Q: What does r2SCAN meta-GGA give for bcc Mo symmetric tilt Σ9 (114)/[1-10] GB with Ti solute (lowest-energy site, one solute atom per 0.84 nm²)?
A: The distance between the titanium solute and its closest molybdenum neighbor is 2.70 Å, the QTAIM charge of the Ti solute is 1.31 e and the volume of the Voronoi polyhedron around the Ti solute is 19.7 Å3.